MgNiO2 in P4/mmm was studied in r2SCAN+U, where its bulk modulus equals 189 GPa.
La4PoTe5 in Pmc2_1, #26 was studied in r2SCAN+rVV10, where its shear modulus equals 26 GPa and its Young's modulus equals 66 GPa.
Ca3GeSe3S in I-4, #82 was studied in r2SCAN+rVV10, where its calculated least direct gap equals 1.53 eV.
Within r2SCAN meta-GGA, Ra3GaN3 in P4/mmm, #123 is found to have a formation energy of -0.43 eV/atom.
Mn5Al8 in I-43m was studied in r2SCAN meta-GGA, where its shear modulus equals 72 GPa and its Young's modulus equals 175 GPa.
Within r2SCAN meta-GGA, TiAs(20-21) surface in P6_3/mmc, #194 is found to have a surface energy of 1.25 J/m2.
A neutral S vacancy in Sr3Zn2As2S2 in C2/c (S-rich) was studied in r2SCAN+rVV10, where its formation energy equals 4.21 eV.
Ca2BeZn3P4 in P2_1/m, #11 was studied in evGW0 from r2SCAN, where its least direct gap by evGW0 equals 1.86 eV.
Within r2SCAN meta-GGA, a (110)-oriented surface of Nb9O21(PO4) in C2, #5 (another cut) (remark: may be polar) is found to have a surface energy of 0.99 J/m2.
Within r2SCAN meta-GGA, KAcSiO4 in Pnma, #62 is found to have a magnetic moment of 0.00 μB/atom.
Within r2SCAN+D4, Ga2SbS2 in P3, #143 is found to have a density of 4.20 g/cm³ and an energy above competing phases of 25 meV/atom.
Within r2SCAN meta-GGA, orthorhombic Cu3Ge(010) surface is found to have a surface energy of 1.08 J/m2.
Within r2SCAN meta-GGA, calcite LuBO3 in R-3c, #167 is found to have a magnetic moment of 0.00 μB/atom.
TaTe4 in P4/mcc, #124 was studied in r2SCAN+rVV10, where its formation energy equals -0.28 eV/atom.
BaSc8Zr31 in P-6m2, #187 was studied in r2SCAN meta-GGA, where its shear modulus equals 41 GPa and its Young's modulus equals 106 GPa.
CsIrTe2 in R-3m was studied in r2SCAN+rVV10, where its bulk modulus equals 53 GPa.
Within HSE06 hybrid DFT, ordered Cd0.5Zn0.5O in P4_12_12, #92 is found to have a calculated least direct gap of 1.62 eV, a calculated band gap with spin-orbit coupling of 1.62 eV, a density of 6.00 g/cm³ and an energy above competing phases of 35 meV/atom.
Th2N3H2 in R-3m, #166 was studied in r2SCAN+D4, where its calculated band gap equals 0.00 eV.
Cu3Sn(11-20) surface in P6_3/mmc, #194 was studied in r2SCAN+rVV10, where its surface energy equals 1.37 J/m2.
α-LiAlO2 in R-3m, #166 was studied in r2SCAN+rVV10, where its calculated band gap equals 7.49 eV.
Within r2SCAN+rVV10, Ni6GaTe8Br3 in P-3m1, #164 is found to have a formation energy of -0.31 eV/atom.
Within r2SCAN meta-GGA, Mo2GaSi3 in P4mm, #99 is found to have a volume of 13.8 Å³/atom.
Within r2SCAN meta-GGA, BiBTeO5 in P-1 is found to have a density of 5.98 g/cm³, an energy above competing phases of 135 meV/atom and a cohesive energy of 4.64 eV/atom.
Within r2SCAN meta-GGA, Sr3Cd3Si4O14 in Cm, #8 is found to have a volume of 14.6 Å³/atom.